| compound | system | functional | remark | solute-induced increase in specific grain boundary resistance [fΩ m²] | specific resistance (resistance × area) [fΩ m²] | mean electron reflectance [%] | ballistic Landauer conductance per unit area [×10¹⁵ S/m²] |
|---|---|---|---|---|---|---|---|
| Mg at the Σ = 9 (221)[1-10] symmetric tilt grain boundary in fcc Ir | substitutional solute on the Ir site, 4.51 atoms nm⁻² | r²SCAN + Landauer transport | this method missed its lab check on pure metals' clean boundaries; may not be converged | 0.334 | 0.968 | 65.5 | 0.6760 |
| Ti at the Σ13 (510)[001] symmetric tilt grain boundary in fcc Al | substituting for Al, 0.82 solute atoms per nm² | r²SCAN + Landauer transport | this method missed its lab check on pure metals' clean boundaries; may not be converged | 0.081 | 0.379 | 35.6 | 0.9384 |
| Ta at the Σ17 [001] (530) STGB in Mo (bcc) | substitutional solute on the Mo site, 3.46 atoms nm⁻² | LAK + Landauer transport | the same calculation in r2SCAN missed its lab check on pure metals' clean boundaries; may not be converged | 0.089 | 1.03 | 54.3 | 0.5290 |
| bcc W Σ9 (114)[1-10] symmetrical tilt grain boundary containing O | interstitial segregant, 2.35 atoms/nm² of boundary | LAK + Landauer transport | the same calculation in r2SCAN missed its lab check on pure metals' clean boundaries; the functionals differ widely on the added resistance; may not be converged | 0.13 | 1.68 | 56.2 | 0.3351 |